Simulation summary

LaCo₂BP (I4mm) | r²SCAN | lattice constant a 3.644 Å | lattice constant c 10.90 Å
ikunolite (Bi₄S₃) (R-3m), P-on-S substitution (6-fold site), 1 in 12 | r²SCAN+D3(BJ) | lattice constant a 4.114 Å | lattice constant c 40.51 Å | mean distance from the doped site to its 6 nearest neighbours 2.923 Å | change in volume per atom -0.856 %